Crystal, Case, Method, Remark, Electron affinity [eV]
PbCl2 (lead chloride), "2D form, 180°-twisted bilayer, Cl-on-Cl stacking", rev-vdW-DF2, -, 4.54
BiSbTe3, "sheet, two layers, turned 180°, Te over a deeper Te", LDA, -, 4.62
WSSe, 2D form, r²SCAN+rVV10, doubtful, 4.05
SbGaSe2Te, 2D form, MS2, doubtful, 4.30
Sb2Se3 (antimony selenide), "2D form, 180°-twisted bilayer, Se-on-Se stacking", revPBE+D3(BJ), -, 4.68
BiSbSe2Te, "2D form, bilayer, parallel stacking, Se over Se", LDA, doubtful, 4.95
Bi2Se3 (bismuth selenide), "2D form, parallel-stacked bilayer with Se directly above non-interfacial Se", HSE06, -, 4.96
InGaS2, "sheet, two layers, parallel, S over Ga", PBE+D3, doubtful, 4.27
WSeTe, "2D form, 2L, θ = 0°, Se-over-hollow registry", RPBE, doubtful, 3.01
BiSbSTe2, sheet, r²SCAN+rVV10, doubtful, 4.22
CuI, "sheet, two layers, parallel, I over Cu", PBEsol+D3(BJ)+SOC, -, 2.92
InS, "sheet, two layers, parallel, S over In", PBEsol+D3(BJ), -, 4.72
Bi2SeTe2, "2D form, 2L, θ = 180°, Te atop Se", vdW-DF-cx, doubtful, 4.51
SnSSe, "2D form, 180°-twisted bilayer, S-on-S stacking", r²SCAN+D3(BJ), doubtful, 5.08
MoS2 (molybdenum disulfide), "2D form, 180°-twisted bilayer, S-on-S stacking", LDA, -, 4.36
Sb2Se2Te, "2D form, bilayer, 0° twist, Se atop Te", HSE06, -, 4.64